{"compound": "gaseous HfCl4(py)", "system": "name: tetrachloro(pyridine)hafnium", "method": "binary-encounter-Bethe (BEB) theory on G0W0 levels//ωB97X-D3(BJ)", "remark": "not checked against measurements", "total electron-impact ionization cross section Q_ion(100 eV) [Å²]": 29.6, "total electron-impact ionization cross section Q_ion(200 eV) [Å²]": 23.1, "total electron-impact ionization cross section Q_ion(500 eV) [Å²]": 13.4, "total electron-impact ionization cross section Q_ion(1000 eV) [Å²]": 8.08}
{"compound": "gaseous La(OH)3", "system": "name: trihydroxolanthanum", "method": "binary-encounter-Bethe (BEB) theory on G0W0 levels//ωB97X-D3(BJ)", "remark": "not checked against measurements", "total electron-impact ionization cross section Q_ion(100 eV) [Å²]": 12.3, "total electron-impact ionization cross section Q_ion(200 eV) [Å²]": 10.2, "total electron-impact ionization cross section Q_ion(500 eV) [Å²]": 6.17, "total electron-impact ionization cross section Q_ion(1000 eV) [Å²]": 3.78}